When the (010) face of Bi$_{2}$InO$_{4}$F [C2/m] (film thickness 8.5 Å) is calculated with r²SCAN+D3(BJ), the electron affinity is 3.75 eV. We ran DFT (PBEsol) on the (110) face of U$_{2}$PtC$_{2}$ [I4/mmm] (film thickness 4.9 Å) and found that its mean distance to the nearest neighbour is 2.148 Å, its distance between the film's outermost nuclei is 2.524 Å and its shortest distance between two atoms is 2.091 Å. We ran DFT (PBEsol) on TaZn$_{3}$ [P6$_{3}$/mmc] and found that its bulk modulus is 147 GPa. When BaNb6ZnO9 [I212121] (far pair) is calculated with PET-OMAD-S (machine-learned potential), the interaction energy of the pair (negative for attraction) is 0.085 eV. When a Br substitutional on I (site 2 of 2) in Na$_{2}$GaI$_{3}$ [Immm] (on 1 of 27 sublattice sites) is calculated with DFT-LDA (remark: doubtful: it includes the strain energy of another functional's geometry), the substitution energy is -0.37 eV. We ran r²SCAN+rVV10 on TeAsCl [Cmc2$_{1}$] and found that its computed band gap is 1.39 eV. When a 2D sheet of SbS$_{2}$ [C2/m] (number of layers: 4) is calculated with DFT-LDA, the computed band gap is 0.89 eV. When a neutral Mg-on-Cu antisite defect in MgYNiCu [F$\bar{4}$3m] (32-atom host supercell, chemical potentials taken from the elemental phases) is calculated with DFT (PBEsol), the formation energy is 0.59 eV.